First-principles data

Calculations on Ni2Pt2Al (space group C2/m, #12) with RPA@r²SCAN yield a formation energy referenced to the I4/m phases of Ni4Al and Pt4Al of -110.3 meV per atom.